Computed values

Formula; Space group; Case; Functional; Remark; Result
VNbO4; Cmm2; collinear up-up-down state; EV93; -; net spin moment 0.11 μ_B/atom
V3Co; Pm-3n; +1% uniaxial strain along [110]; HSE03; -; "strain-induced change in total energy 1.070 meV/atom; uniaxial stress σ (positive in tension) 2.867 GPa"
CoNi3Si4; Pmc2_1; -; PBEsol; -; average DOS within approximately ±0.4 eV of the Fermi level 0.285 states/eV per atom
Cd2SnGeP3As; P1; -; OFR2; -; computed energy gap 0.47 eV
NaLiNb2S4; P-3m1; -; PBEsol; -; "C13 39.78 GPa; C33 139.8 GPa; C44 48.18 GPa; VRH Poisson's ratio 0.226; speed of sound (longitudinal, polycrystalline) 6.104 km s⁻¹; polycrystalline shear wave velocity 3.633 km s⁻¹"
ScB2N3; P6_3/m; -; HSE06; doubtful: it includes the strain energy of another functional's geometry; heat of formation -1.09 eV atom⁻¹
CdZn3Se3Te; Imm2; -; PET-OMAD-S (machine-learned potential); -; heat of formation -0.56 eV atom⁻¹
TiCoPtZn; F-43m; -; r2SCAN; not the ground state; net spin moment 0.26 μ_B/atom
MnAl6Ge2; P-62m; -; HSE06; -; heat of formation 0.13 eV atom⁻¹
IrTl2AsO8; Cmmm; -; r2SCAN; -; net spin moment 0.15 μ_B/atom
AlSc4N5; R-3m; -; r2SCAN; -; heat of formation -2.02 eV atom⁻¹
Ta4Mo3; P6/mmm; -; HSE06; -; frequency of the lowest Γ-point optical mode (negative values denote imaginary frequencies) 95.20 cm-1